First-principles data

- β-Ga2O3 (space group C2/m, no. 12), zinc substitutional on gallium, charge +1, spin 1, on the Ga site with 4 O at a mean 1.84 Å, about Cs symmetry, nucleus: Zn with 4 O at 1.85 to 2.01 Å, part of the defect, 2.01 Å from the atom with the most spin: DFT-HSE06 (remark: the isotropic part lacks core polarization) smallest-magnitude principal value of the ⁶⁷Zn hyperfine tensor -11.2 MHz, ⁶⁷Zn HFC tensor eigenvalue of intermediate magnitude -12.8 MHz, largest-magnitude principal value of the ⁶⁷Zn hyperfine tensor -13.4 MHz